1. F diffusion along the Σ9 (221)[1-10] symmetric tilt grain boundary in bcc W: PBEsol (remark: the same calculation in r2SCAN missed its lab check; may depend on the cell's width) F_W–V_W pair migration barrier along [1-10] 1.30 eV, F_W–V_W pair migration barrier along [11-4] 2.11 eV, F interstitial migration barrier along [1-10] 1.37 eV, F interstitial migration barrier along [11-4] 1.63 eV